Calculated properties

[r2SCAN meta-GGA] Nb at the coincidence interface of Ir(111) with Ti-terminated TiN(111), one solute atom per 1.02 nm², matched at 16:13 surface cells, rotated by 13.9°, TiN strained by 0.8% and 0.8% (remark: not checked against measurements; an idealized interface, with no sites tried inside the TiN; the conductor would break within itself first): free-surface segregation energy of a solute from a substitutional site in bulk Ir to the Ir fracture surface (negative if bound) = -0.29 eV
[r2SCAN meta-GGA] Sn at the Σ3 (112)[1-10] symmetric tilt grain boundary in fcc Ir, one solute atom per 0.72 nm² (remark: not checked against measurements): surface segregation energy from a substitutional site in bulk Ir, solute left at its as-cleaved site (negative if bound) = -2.82 eV